Computed values

| compound | functional | remark | first-neighbor distance to W at the foot of the step [angstrom] | Bader net atomic charge at the bottom of the step [e] | Hirshfeld local magnetic moment magnitude at the bottom of the step [μB] |
|---|---|---|---|---|---|
| single Ti adatom at a close-packed step of W(110) | r2SCAN+rVV10 | the slab's magnetism may be an artefact | 2.56 | 0.97 | 0.82 |